Calculated properties

compound; system; theory; remark; result
non-crystalline HfO2 with 6.7 surface OH groups per square nanometer; "reaction [C6H6N]* + HfCpCl3 → Cl* + [C6H6N]Hf(C5H5)Cl2 (HfCpCl3 = trichloro(cyclopentadienyl)hafnium) at a full inhibitor layer of aniline (bound by aniline + OH* → C6H6N* + H2O; 4.2 per nm²), at a gas pressure of 10 Pa, in a 1.19 nm² simulation cell"; transition-state theory on rev-vdW-DF2//r2SCAN+rVV10; "not checked against measurements; one patch of a glass that a learned potential made; with estimated vibrations"; "Arrhenius activation energy for reaction from the adsorbed state (250 °C) 1.42 eV; log10 of the forward rate constant from the adsorbed state (s⁻¹) at 250 °C -2.5; log10(k_−1/s⁻¹) for the reverse step at 250 °C -2.2; log10 of the reaction probability per surface collision at 250 °C -16.2"
non-crystalline SiO2 with 4.1 surface OH groups per square nanometer; "HfCl4 adsorbed on a full inhibitor layer of phenol (bound by phenol + OH* → C6H5O* + H2O; 4.1 per nm²), surface cell area 1.45 nm²"; rev-vdW-DF2//r2SCAN+rVV10; "not checked against measurements; one patch of a glass that a learned potential made; the slab has a lower form"; E_ads of the molecule (negative = bound) -0.46 eV
bare TiN(100); bis(acetylacetonato)dicarbonylruthenium adsorbed, 1.78 nm² cell; RPBE//r2SCAN+rVV10; "not checked against measurements; the adsorbed molecule has a nearly broken bond"; E_ads of the molecule (negative = bound) -0.29 eV